Calculations on PdB (I41/amd) with DFT-r2SCAN yield a density ρ of 9.207 g/cm³, an average nearest-neighbour interatomic distance of 1.999 Å, a cell length a of 3.362 Å, a lattice parameter c of 14.96 Å and a mean Pd-site bond distance (CN = 7) of 2.406 Å.
With DFT-r2SCAN, we obtain for SrPt3Si2 (P6/mmm) a density ρ of 11.39 g/cm³, an average nearest-neighbour interatomic distance of 2.627 Å, a cell length a of 5.760 Å, a lattice parameter c of 3.699 Å and a mean Si-site bond distance (CN = 6) of 2.487 Å.
Calculations on In4Al3P6As (Cm) with DFT-r2SCAN yield a density ρ of 4.013 g/cm³, an average nearest-neighbour interatomic distance of 2.426 Å, a cell length a of 13.45 Å, a lattice parameter b of 4.063 Å, a lattice parameter c of 12.20 Å and an interaxial angle β in the conventional cell of 95.85 deg.
With DFT-r2SCAN, we obtain for HfPdGe (Pnma) a density ρ of 11.85 g/cm³, an average nearest-neighbour interatomic distance of 2.596 Å, a cell length a of 6.636 Å, a lattice parameter b of 3.931 Å, a lattice parameter c of 7.685 Å and a mean Ge-site bond distance (CN = 9) of 2.691 Å.
With DFT-r2SCAN, we obtain for LiNbRhIn (F-43m) a density ρ of 8.377 g/cm³, an average nearest-neighbour interatomic distance of 2.734 Å, a cell length a of 6.315 Å and a mean In-site bond distance (CN = 8) of 2.734 Å.
With DFT-PBEsol, we obtain for CaAg3Zn2 (P6/mmm) a density ρ of 7.228 g/cm³, an average nearest-neighbour interatomic distance of 2.746 Å, a cell length a of 5.584 Å, a lattice parameter c of 4.206 Å and a mean Zn-site bond distance (CN = 6) of 2.650 Å.
With DFT-r2SCAN, we obtain for Mo (Im-3m) (-0.8% biaxial strain in the (110) plane) a density ρ of 10.29 g/cm³, an average nearest-neighbour interatomic distance of 2.707 Å, a shortest Mo–X distance (X in the first shell) of 2.707 Å, a distance from Mo to its farthest first-shell neighbor of 2.734 Å and a perpendicular strain ε_⊥ along the (110) normal of 0.685 %. Experimentally, unstrained Mo (bc cubic, Im-3m) has a density of 10.2 g/cm³ (293 K).
Calculations on CaHfCu2 (P4/mmm) with DFT-r2SCAN yield a density ρ of 7.475 g/cm³, an average nearest-neighbour interatomic distance of 2.818 Å, a cell length a of 3.341 Å, a lattice parameter c of 6.877 Å and a mean Cu-site bond distance (CN = 5) of 2.717 Å.
Calculations on Ge2N2S (I4/mmm) with DFT-r2SCAN yield a density ρ of 4.365 g/cm³, an average nearest-neighbour interatomic distance of 2.014 Å, a cell length a of 3.677 Å, a lattice parameter c of 11.56 Å and a mean Ge-site bond distance (CN = 5) of 2.014 Å.
With DFT-r2SCAN, we obtain for MgZr2Ge (P4/mmm) a density ρ of 5.882 g/cm³, an average nearest-neighbour interatomic distance of 3.028 Å, a cell length a of 4.303 Å, a lattice parameter c of 4.261 Å and a mean Ge-site bond distance (CN = 12) of 3.033 Å.
Calculations on Na3IF2 (P-3m1) with DFT-HSE06 yield a density ρ of 3.418 g/cm³, an average nearest-neighbour interatomic distance of 2.594 Å, a cell length a of 3.804 Å, a lattice parameter c of 9.065 Å and a mean I-site bond distance (CN = 6) of 3.063 Å.
Calculations on Nb4MoSi (Cmmm) with DFT-r2SCAN yield a density ρ of 8.187 g/cm³, an average nearest-neighbour interatomic distance of 2.713 Å, a cell length a of 4.423 Å, a lattice parameter b of 13.16 Å, a lattice parameter c of 3.453 Å and an average distance d_avg from Nb to the 14 nearest atoms of 3.005 Å.
With DFT-r2SCAN, we obtain for GaAl4As3Bi2 (R3m) a density ρ of 5.181 g/cm³, an average nearest-neighbour interatomic distance of 2.516 Å, a cell length a of 4.198 Å, a lattice parameter c of 51.68 Å and a mean Bi-site bond distance (CN = 4) of 2.672 Å.
Calculations on ScRhZn4 (F-43m) (ε_[001] = +1.2%, uniaxial) with DFT-r2SCAN yield a density ρ of 7.851 g/cm³, an average nearest-neighbour interatomic distance of 2.600 Å, a shortest Sc–X distance (X in the first shell) of 2.906 Å, a distance from Sc to its farthest first-shell neighbor of 3.041 Å and an average transverse strain of -0.262 %.
With DFT-r2SCAN, we obtain for TiNb2N3 (P63/mmc) a density ρ of 7.421 g/cm³, an average nearest-neighbour interatomic distance of 2.172 Å, a cell length a of 2.957 Å, a lattice parameter c of 16.29 Å and a mean Ti-site bond distance (CN = 6) of 2.155 Å.
With DFT-HSE06, we obtain for Rb2KInIBr3 (Pm) a density ρ of 3.420 g/cm³, an average nearest-neighbour interatomic distance of 3.395 Å, a cell length a of 8.509 Å, a lattice parameter b of 4.905 Å, a lattice parameter c of 8.530 Å and an interaxial angle β in the conventional cell of 109.4 deg.
With DFT-r2SCAN, we obtain for PtAl7 (P-1) a density ρ of 5.186 g/cm³, an average nearest-neighbour interatomic distance of 2.738 Å, a cell length a of 4.795 Å, a lattice parameter b of 4.836 Å, a lattice parameter c of 5.617 Å and a mean Pt-site bond distance (CN = 12) of 2.780 Å.
With DFT-r2SCAN, we obtain for MgCdS2 (I-42d) a density ρ of 3.480 g/cm³, an average nearest-neighbour interatomic distance of 2.473 Å, a cell length a of 5.763 Å, a lattice parameter c of 11.54 Å and a mean S-site bond distance (CN = 4) of 2.498 Å.
Calculations on Ca3InPd4 (Im-3m) with DFT-r2SCAN yield a density ρ of 6.840 g/cm³, an average nearest-neighbour interatomic distance of 2.964 Å, a cell length a of 6.846 Å, an average distance d_avg from Ca to the 8 nearest atoms of 2.964 Å and an average distance d_avg from In to the 8 nearest atoms of 2.964 Å.
Calculations on SrSn4SeS4 (Imm2) with DFT-r2SCAN yield a density ρ of 4.941 g/cm³, an average nearest-neighbour interatomic distance of 2.932 Å, a cell length a of 4.182 Å, a lattice parameter b of 5.912 Å, a lattice parameter c of 20.93 Å and an average distance d_avg from Se to the 6 nearest atoms of 2.985 Å.
Calculations on ZnAl2SnO6 (P-3m1) with r2SCAN+D3(BJ) yield a density ρ of 5.002 g/cm³, an average nearest-neighbour interatomic distance of 1.878 Å, a cell length a of 3.084 Å and a mean Zn-site bond distance (CN = 6) of 2.101 Å.
Calculations on MgGa2S3Se (P1) with DFT-r2SCAN yield a density ρ of 3.484 g/cm³, an average nearest-neighbour interatomic distance of 2.327 Å, a cell length a of 5.548 Å, a lattice parameter b of 5.622 Å, a lattice parameter c of 6.457 Å and a mean Mg-site bond distance (CN = 4) of 2.491 Å.
With rVV10, we obtain for CdHgO2 (Pmmn) a density ρ of 9.946 g/cm³, an average nearest-neighbour interatomic distance of 2.388 Å, a cell length a of 3.451 Å, a lattice parameter b of 4.801 Å, a lattice parameter c of 6.953 Å and an average distance d_avg from Hg to the 2 nearest atoms of 2.402 Å.
With DFT-r2SCAN, we obtain for Sc2InAlGaN5 (Cm) a density ρ of 5.777 g/cm³, an average nearest-neighbour interatomic distance of 2.118 Å, a cell length a of 10.23 Å, a lattice parameter b of 3.132 Å, a lattice parameter c of 7.661 Å and an interaxial angle β in the conventional cell of 119.6 deg.